DFT results

Crystal, Theory, Remark, Result
cubic ZrB12 (100) contact on orthorhombic NdRhO3 (100), r²SCAN+rVV10 with HSE06 band edges, this method failed a lab check: a barrier's change between two metals on one substrate; 4f levels left out, n-SBH 0.903 eV; p-SBH 1.36 eV
"P6/mmm TaB2(10-11) on Pm-3m TiTc(110), fit 3", r²SCAN+rVV10, -, work of separation 4.36 J m-2; shortest film–substrate distance 2.09 Å; Φ(film) − Φ(substrate) -0.107 eV